the aqueous oxidation of the Ge-H bond of GeH3-H by H2O2, 3 further explicit waters, etchant at 1 mol/L, one-step oxidation / ωB97M-V/SMD//B3LYP-D4 (remark: this method missed its lab check; probably too high, as this functional overestimates saddles with a long O-O bond) / electronic energy of the transition state relative to the separated reactants (Ge-O forms, H-O forms, Ge-H breaks, O-O breaks and 4 H transfers) 143.0 kJ/mol
aqueous-phase oxidative attack of H2O2 on the Ge–Ge bond of a Ge(GeH3)3-GeH3 cluster representing germanium, oxidation by a one-step mechanism, 1 mol dm⁻³ etchant, 3 explicit water molecules added / ωB97M-V/SMD//B3LYP-D4 (remark: this method missed its lab check; probably too high, as this functional overestimates saddles with a long O-O bond) / electronic energy of the transition state relative to the separated reactants (2 Ge-O bonds form, Ge-Ge breaks, O-O breaks and H transfer) 127.2 kJ/mol